Q: What does SevenNet-0 (machine-learned potential) give for Fe4GaGePd2Pt2Si2 (I4mm, #107)?
A: The Hill shear modulus is 25.70 GPa, the VRH Young's modulus is 73.86 GPa, the largest normal-mode wavenumber at the simulation cell's Brillouin-zone center is 407.2 cm-1, the formation energy referenced to the P4mm phases of Fe2PtPdSiGe and Fe2PtPdGaSi is -0.473 meV per atom, the polycrystalline Poisson's ratio ν (Hill average) is 0.437 and the polycrystalline longitudinal sound velocity is 4.622 km/s.

Q: What does HSE06 give for a tantalum-on-titanium substitution (site 1 of 7) in Nb3Ti13 (Amm2, #38) (1/26 substitution)?
A: The density of states N(E) averaged over approximately EF ± 0.4 eV is 0.780 states/eV per atom.

Q: What does SOGGA11 give for an aluminum-on-silicon substitution (next to 1 Ge, 4 Si and 5 W) in GeSiW (P4mm, #99) (1/16 substitution)?
A: The density of states N(E) averaged over approximately EF ± 0.4 eV is 0.201 states/eV per atom.

Task: estimate the PBEsol result for Ga4MoRh5 (P4/mmm, #123).
Answer: volume 14 Å3/atom

Task: estimate the HISS result for the (1 1 0) face of Ir2TaTi (P4/mmm, #123) (film thickness 10.2 Å) (remark: doubtful: it includes the strain energy of another functional's geometry).
Answer: specific surface energy 3.1 J/m^2

Task: estimate the HSE06 result for Cl3Tc (R-3m, #166).
Answer: calculated widest DOS gap near the Fermi level EF 1.280 eV and calculated E_gap (HOMO-LUMO) 1.280 eV

Task: estimate the rev-vdW-DF2 result for a chlorine-on-selenium substitution (8-fold site) in Pd3Se2 (Cmcm, #63) (1/12 substitution).
Answer: substitutional energy 0.2 eV

Task: estimate the vdW-DF-cx result for a neutral vacancy on the titanium sublattice (next to 4 C and 2 O) in C5O3Ti8 (R-3m, #166) (pure-element reservoirs, 32-atom supercell) (remark: doubtful: it includes the strain energy of another functional's geometry).
Answer: formation energy 5.4 eV

Task: estimate the PBEsol result for CdSTe2Zn2 (Imm2, #44) (remark: without LO-TO splitting).
Answer: highest Γ-point phonon frequency 254 cm-1

Task: estimate the LDA result for a neutral vacancy on the germanium sublattice in FeGeNi6 (P4/mmm, #123) (calculated in a cell of 32 atoms).
Answer: density of states N(E) averaged over approximately EF ± 0.4 eV 0.886 states/eV per atom, electron spin polarization in an energy window around EF -41.01 %, total spin magnetic moment of the cell 23.19 μ_B and maximum spin magnetic moment on a single atom 3.025 μ_B

Q: What does LDA (VWN) give for Al3NiTa2 (R-3m, #166)?
A: The density of states N(E) averaged over approximately EF ± 0.4 eV is 0.572 states/eV per atom.

Q: What does r²SCAN+SOC give for the (1 0 0) face of Mo4NbTi (Cmmm, #65) (film thickness 8.9 Å)?
A: The density of states N(E) averaged over approximately EF ± 0.2 eV is 0.831 states/eV per atom.

Task: estimate the LDA result for the (1 1 0) face of Ag8Ni (I4/mmm, #139) (film thickness 18.0 Å).
Answer: calculated band gap 0.0 eV

Q: What does r2SCAN give for AlCo2Ga3 (Pn-3m, #224)?
A: The heat of formation is -0.1 eV per atom.

Task: estimate the HISS+SOC result for a (10-10) thin film of BaO (~8 Å thick).
Answer: calculated band gap 3.1 eV

Q: What does PBEsol give for a selenium-on-oxygen substitution (site 8 of 8) in MgO16W4Zn3 (P2, #3) (1/32 substitution)?
A: The substitutional energy is 4.5 eV.